crystal  symmetry  theory  result
tetragonal Cu₂CaS₂  I4₁/amd  r2SCAN  hole mass (in the ab plane) 0.65 m_e; hole mass (along c) 4.2 m_e
monoclinic PbLaO₅N  Cm  r2SCAN+rVV10  hole mass (at 6° from c) 1.6 m_e; hole mass (along b) 1.8 m_e; hole mass (at 6° from the normal to the bc plane) 14 m_e
Na4FeH6  P4/mnc  r2SCAN  hole mass (in the ab plane) 20 m_e; hole mass (along c) 21 m_e
tetragonal AlBiSeCl₄  I4̄  r2SCAN+rVV10  hole mass (in the ab plane) 19 m_e; hole mass (along c) 14 m_e
monoclinic CuY₃Se₆  P2₁/m  r2SCAN  hole mass (along b) 0.41 m_e; hole mass (at 2° from c) 1.6 m_e; hole mass (at 2° from the normal to the bc plane) 4.5 m_e
La6ReO12  R-3  r2SCAN  hole mass (in the ab plane) 9.6 m_e; hole mass (along c) 11 m_e
C6H8N2O2  P21/c  r2SCAN+rVV10  hole mass (at 2° from a) 1.4 m_e; hole mass (along b) 12 m_e; hole mass (at 2° from the normal to the ab plane) 14 m_e
rhombohedral BiBa₃RbO₆  R3̄c  r2SCAN  hole mass (in the ab plane) 5.8 m_e; hole mass (along c) 7.0 m_e
orthorhombic Zn₂SiO₅  Imm2  r2SCAN  hole mass (along a) 3.9 m_e; hole mass (along b) 20 m_e; hole mass (along c) 45 m_e
SrAgBeF5  Cmcm  r2SCAN  hole mass (along c) 1.7 m_e
C10H13AgO2S2  P-1  r2SCAN+rVV10  hole mass (along a) 0.72 m_e; hole mass (at 12° from the normal to the ac plane) 22 m_e
triclinic Bi₂Mo₂O₁₃Te₂  P1̄  r2SCAN  hole mass (at 20° from [11−1]) 4.0 m_e; hole mass (at 11° from [111]) 4.8 m_e; hole mass (at 21° from a) 9.4 m_e